Computed values

NbPt6Zn intermetallic (space group Cmmm); PET-OMat-S (machine-learned potential); G_VRH 85.51 GPa; Young's modulus E in the Hill approximation 226.7 GPa; max. Γ phonon freq. (computed cell) 205.6 cm⁻¹; ΔE vs. P4/mmm order 33.35 meV/atom; ν_H 0.326; polycrystalline longitudinal sound velocity 4.325 km s⁻¹
K2CaCl4 (space group I4/mmm); PET-MAD-S 1.6+D3(BJ) (machine-learned potential); G_VRH 10.63 GPa; Young's modulus E in the Hill approximation 27.53 GPa; C11 53.69 GPa; C12 4.58 GPa; C13 10.27 GPa; C33 44.23 GPa